Simulation summary

At the PBEsol level, Si: silicon with 1 As, 2 N and 1 H added, in charge state +1, structure f458e0 shows an energy relative to the starting structure of -0.64 eV.